With PBEsol, we obtain for antipolar orthorhombic (Pbca) Hf0.5Zr0.5O2 doped with 6.25 cat.% Ge (Hf15Zr15Ge2O64 SQS supercell, one configuration, matched to the polar phase's (111) plane at +3% biaxial strain, own lowest-energy orientation) (remark: not checked against measurements) a min(apc, bpc, cpc) of 5.069 angstrom, an intermediate pseudocubic lattice parameter of 5.100 angstrom and a maximum pseudocubic lattice parameter of 5.287 angstrom.